Computed values

Formula & Symmetry & System & Method & Remark & Result & experiment \\
\hline
rhombohedral GaAlO₃ & R3m, rhombohedral & isolated sheet, 3L & MS2 & doubtful & electron work function 8.52 eV & - \\
trigonal Cu₂ZrP₂ & P-3m1, trigonal & - & LDA & - & average DOS within approximately ±0.2 eV of the Fermi level 0.145 states/eV per atom & - \\
fluorite CdF2 & Fm-3m & (110) surface, 7.7 Å film & PBE & - & ionization energy 7.45 eV & CdF2 (Fm-3m): ionisation energy = 11.7 eV (photoemission threshold, Ar-sputtered and annealed surface, UPS) \\
rhombohedral Ge₃Si₁₁ & R3m, rhombohedral & neutral silicon vacancy defect (VSi) (site 9 of 11), 42-atom simulation cell, Si-rich chemical potentials & rev-vdW-DF2 & doubtful: it includes the strain energy of another functional's geometry & formation energy 2.38 eV & - \\
BiSbSe3 & R3m & sheet, 2 layers & PBE+D3(BJ) & - & energy of cleavage 0.42 J m⁻² & - \\
monoclinic MgSn₂O₃ & C2/m, monoclinic & - & r2SCAN+rVV10 & - & calculated minimum direct band gap 1.201 eV & - \\
CuAu-type NiPt & - & - & SevenNet-l3i5 (machine-learned potential) & - & enthalpy of formation -0.11 eV per atom & Pt0.5Ni0.5 (alloy, Fm-3m): formation enthalpy = -9.264 kJ/mol (298 K, solid solution, from solid Pt and Ni) \\
rhombohedral ZnSiN₂(11-20) & R-3m, rhombohedral & 4.2 Å thick & PBEsol & - & surface energy 2.62 J m⁻² & - \\